Calculated properties

DFT-r2SCAN gives La3 Mg4 Rh4 (Immm, #71) a nearest neighbours (Mg–Rh) of 2.68 Å and a nearest neighbours (La–Rh) of 2.95 Å.
r2SCAN+U gives Cl6 K1 Np1 V1 (P-31c, #163) a nearest neighbours (V–Cl) of 2.52 Å, a nearest neighbours (Np–Cl) of 2.76 Å and a nearest neighbours (K–Cl) of 3.14 Å.
r2SCAN+U predicts that CrTaO4 (chromium tantalate) (P21/c, #14) has a nearest neighbours (Ta–O) of 1.95 Å and a nearest neighbours (Cr–O) of 1.99 Å.
DFT-r2SCAN predicts that Mn5 Rb1 Se8 (C2/m, #12) has a nearest neighbours (Mn–Se) of 2.52 Å and a nearest neighbours (Rb–Se) of 3.55 Å.
DFT-r2SCAN predicts that Sc2RhCuAl4 (Amm2) has a nearest neighbours (Cu–Al) of 2.47 Å, a nearest neighbours (Rh–Al) of 2.51 Å, a nearest neighbours (Sc–Rh) of 2.69 Å and a nearest neighbours (Sc–Cu) of 2.71 Å.
DFT-r2SCAN gives Al2 La1 Pt2 (I4/mmm, #139) a nearest neighbours (Pt–Al) of 2.53 Å and a nearest neighbours (La–Pt) of 3.27 Å.
DFT-r2SCAN predicts that Au6Al2Ge (C2/m) has a nearest neighbours (Au–Al) of 2.60 Å and a nearest neighbours (Au–Ge) of 2.71 Å.
r2SCAN+U predicts that Cr1 Ni2 O6 Sn1 (R3, #146) has a nearest neighbours (Cr–O) of 1.95 Å, a nearest neighbours (Ni–O) of 2.00 Å and a nearest neighbours (Sn–O) of 2.02 Å.